Computed values

| Crystal | Space group | System | Method | Result |
|---|---|---|---|---|
| 4H-SiC | - | B–B complex (B$_{\mathrm{Si}}$–B$_{\mathrm{Si}}$), S = 1/2 defect in 4H, Q = -1, occupying two Si_h sites, ~C1 symmetry | DD-PBE0 on HSE06 geometries | net spin on all the B atoms 0.04 electrons; net spin on all the C atoms 0.89 electrons; net spin on all the Si atoms 0.07 electrons |
| zinc-blende SiGe | F-43m | B on Si's site next to a vacancy of Si, an ordered alloy, charge -1, spin 1, about Cs symmetry | DD-PBE0 on HSE06 geometries | net spin on all the B atoms 0.01 electrons; net spin on all the Ge atoms 1.28 electrons; net spin on all the Si atoms 0.71 electrons |
| diamond cubic Si | Fd-3m | B on Si's site next to interstitial C, charge 0, spin 1/2, about C2v symmetry | r2SCAN on HSE06 geometries | net spin on all the B atoms 0.00 electrons; net spin on all the C atoms 0.55 electrons; net spin on all the Si atoms 0.46 electrons |
| β-Si$_3$N$_4$ | - | B–B complex (B$_{\mathrm{Si}}$–B$_{\mathrm{Si}}$), -1 charge state, S = 1/2, symmetry close to Cs | PBEsol on HSE06 geometries | net spin on all the B atoms -0.01 electrons; net spin on all the N atoms 1.00 electrons; net spin on all the Si atoms 0.01 electrons |